r²SCAN gives Mg2IrO4 (C2221) an energy of formation of -2.03 eV per atom.